formula & symmetry & functional & theoretical bandgap [eV] \\
\hline
In$_3$Al$_4$P$_7$ & R3m, No. 160 & PBEsol+D3(BJ) & 1.15 \\